{"formula": "Ge/In0.375Al0.25Ga0.375As0.5625P0.4375 interface on a (110) In0.25Al0.75As substrate", "xc": "HSE06 + spin-orbit coupling", "remark": "this method failed a lab check: barrier for electrons", "Ec(second layer) - Ec(first layer) [eV]": 0.329}